First-principles data

formula	symmetry	case	method	formation energy E_f [eV]
Cs2Pt3Se4	Fmmm	neutral Se vacancy, in the selenium-rich limit	DFT (r2SCAN)	2.64
KV4O10	Cmcm	neutral O vacancy, in the oxygen-rich limit	DFT (r2SCAN)	2.39
BaPO3F	P21/c	neutral Ba vacancy, Ba-rich	DFT (r2SCAN)	12.08
V4SiSe4S4	F-43m	neutral Se vacancy, in the selenium-rich limit	r2SCAN+rVV10	2.85
Zn2OS	I-42d	neutral Zn vacancy, in the zinc-rich limit	DFT (r2SCAN)	4.00
InZr4Te8	R-3m	neutral Te vacancy, in the tellurium-rich limit	r2SCAN+rVV10	2.63
BaAg2O2	I4_1/amd	neutral O vacancy, in the oxygen-rich limit	DFT (r2SCAN)	2.90
CaNi7O12	Im-3	neutral O vacancy, in the oxygen-rich limit	DFT (r2SCAN)	1.92